Computed values

We ran RPBE//rev-vdW-DF2 on HCHO* → CH2* + O* on ethylbenzene-precovered Ru(0001) (1.3 molecules/nm²) (1.59 nm² cell, PhEt: ethylbenzene) (remark: the clean surface's cell may differ in width) and found that its energy of the transition state less that on the clean surface, both relative to the gas is 0.11 eV.